DFT results

## PtNi₂Ge (#140)
DFT-r2SCAN results
magnetization M: 0.00 μ_B/atom

## CuOHCl (#14)
DFT-HSE06 results
computed minimum vertical gap between the valence and conduction bands: 3.33 eV

## Na₄Si₅N₈ (#18)
DFT-r2SCAN results
magnetization M: 0.00 μ_B/atom

## TaMg₂LuO₆ (#146)
DFT-HSE06 results
magnetization M: 0.00 μ_B/atom

## Cu4TiS4 (I-42m), no spin
DFT-r2SCAN results
volume: 17.2 A^3/atom

## YCaLiF₆ (#88)
DFT-r2SCAN results
D_calc: 3.64 g/cm³
energy relative to competing phases: 34 meV atom⁻¹
energy of cohesion: 5.54 eV/atom

## Cu4IBr2Cl (Pm)
r2SCAN+rVV10 results
volume: 22.4 A^3/atom

## ZnGdSi (#187)
DFT-r2SCAN results
bulk elastic modulus: 89 GPa

## BiAgSeBr₂ (#62)
HSE06+D3 results
enthalpy of formation: -0.52 eV/atom

## Mn₂CoF₆ (#162)
DFT-r2SCAN results
largest atomic magnetic moment: 4.23 μ_B
magnetization: 0.00 T
min(E_non-FM) − EFM: -19.4 meV per magnetic atom

## PtNa₂O₃ (#70)
DFT-HSE06 results
computed minimum vertical gap between the valence and conduction bands: 3.36 eV

## PtMn₄ (#12)
DFT-r2SCAN results
enthalpy of formation: -0.36 eV/atom